First-principles data

Q: What does r2SCAN+rVV10 give for La6As2Te3S (C2/m)?
A: The wavelength of the dip in R(λ) is 700 nm and the reflectivity at the bottom of the spectral dip is 10 %.

Q: What does r2SCAN give for orthorhombic K$_{2}$AgCl$_{2}$F$_{2}$ (No. 64)?
A: The E$_{form}$ is -1.9 eV atom⁻¹.

Task: estimate the r2SCAN result for tetragonal RhPt$_{6}$Sn (No. 123).
Answer: E$_{form}$ -0.2 eV atom⁻¹

Q: What does r2SCAN give for trigonal AgBiTeO$_{6}$ (No. 163)?
A: The number of electrons in occupied 5s states per Te atom is 0.8, the normalized first moment of the occupied Te 5s projected density of states about E$_{F}$ is -10.59 eV, the number of electrons in occupied 5p states per Te atom is 1.3, the normalized first moment of the occupied Te 5p projected density of states about E$_{F}$ is -6.33 eV, the number of electrons in occupied 2p states per O atom is 4.9 and the normalized first moment of the occupied O 2p projected density of states about E$_{F}$ is -3.57 eV.

Q: What does r2SCAN give for trigonal MgZnW$_{2}$N$_{4}$ (No. 164)?
A: The cohesive energy E$_{c}$ including the spin-orbit interaction is 5.42 eV atom⁻¹.

Task: estimate the r2SCAN+rVV10 result for orthorhombic BaSn$_{2}$O$_{3}$ (No. 29).
Answer: electron effective mass parallel to the layers 0.54 mₑ, conduction-band density-of-states effective mass 2.0 mₑ, effective DOS N$_{c}$ (T = 300 K) 7.3e+19 per cm³, energy separation between the two lowest conduction bands 0.00 eV, valence-band hole effective mass 1.1 mₑ and in-plane hole mass 0.82 mₑ

Task: estimate the r2SCAN result for Sr3Au2In4 (C2/m).
Answer: elastic stiffness C44 31.1 GPa, elastic stiffness C55 24.2 GPa, elastic stiffness C66 28.5 GPa, elastic stiffness C15 -5.6 GPa, elastic stiffness C25 -5.7 GPa and elastic stiffness C35 -12.2 GPa

Task: estimate the r2SCAN result for orthorhombic MgIn$_{2}$S$_{4}$ (No. 62).
Answer: calculated band gap E$_{g}$ 2.2 eV

Task: estimate the HSE06 result for AuGaCr4S8 (F-43m).
Answer: calculated smallest valence-to-conduction band separation at the same k-point 1.55 eV and calculated electronic band gap E$_{g}$ with SOC included 1.52 eV

Q: What does r2SCAN give for monoclinic La$_{2}$Co$_{2}$Sn (No. 15)?
A: The La 5d PDOS at E$_{F}$ (states/eV/La atom) is 0.52, the La 4f PDOS at E$_{F}$ (states/eV/La atom) is 0.067, the Co 3d PDOS at E$_{F}$ (states/eV/Co atom) is 0.72, the Sn 5s PDOS at E$_{F}$ (states/eV/Sn atom) is 0.024 and the Sn 5p PDOS at E$_{F}$ (states/eV/Sn atom) is 0.24.

Q: What does r2SCAN+rVV10 give for orthorhombic IBr (No. 63)?
A: The I-site V$_{zz}$ is 168 ×10²¹ V/m², the asymmetry parameter η of the I EFG tensor is 0.09, the size of the I NMR quadrupolar coupling C$_{Q}$ is 2793 MHz, the frequency of the uppermost I NQR line is 837 MHz, the Br-site V$_{zz}$ is -48.2 ×10²¹ V/m² and the asymmetry parameter η of the Br EFG tensor is 0.50.

Q: What does r2SCAN give for monoclinic Bi$_{3}$AuO$_{6}$ (No. 10)?
A: The m$_{e}$* is 1.20 mₑ.

Task: estimate the r2SCAN result for Hf2ZrZn (P4mm).
Answer: total DOS at the Fermi energy calculated with SOC 0.91 per eV per atom and cohesive energy E$_{c}$ including the spin-orbit interaction 4.91 eV atom⁻¹

Q: What does r2SCAN give for monoclinic Y$_{2}$Ru$_{2}$Ga$_{2}$C (No. 12)?
A: The distance between the nearest ruthenium and carbon atoms is 1.85 angstrom, the distance between the nearest ruthenium and gallium atoms is 2.46 angstrom and the distance between the nearest yttrium and carbon atoms is 2.66 angstrom.

Task: estimate the r2SCAN+U result for trigonal MnTaVO$_{6}$ (No. 163).
Answer: critical temperature for antiferromagnetic order 26 K, mean-field ordering temperature 33 K, θ$_{CW}$ 5.7 K, magnon band width 4.4 meV, spin-wave velocity v$_{sw}$ (maximum) 1.3 km/s and magnon velocity (minimum) 0.98 km/s

Q: What does r2SCAN give for monoclinic La$_{4}$Co$_{2}$Sn (No. 9)?
A: The magnetic moment is 0.0 μ_B/atom.